r2SCAN meta-GGA predicts that a nanosheet of CuI (P3m1, #156) (3 layers thick) has an electron band mass of 0.33 mₑ.